* bare W(110), Si atom (bonded to N and H, and to 3 W of the surface) of intact adsorbed SiH3(NiPr2), coverage 0.88 per nm²: r²SCAN ΔSCF on r²SCAN+rVV10 geometries (remark: its lab check passed, but had no case like this; partly dissociated, with a bond stretched by over 18%; at best metastable, as a reacted form is lower) Si 2p3/2 BE (vs. E$_{F}$, one-point calibration to experiment) 100.36 eV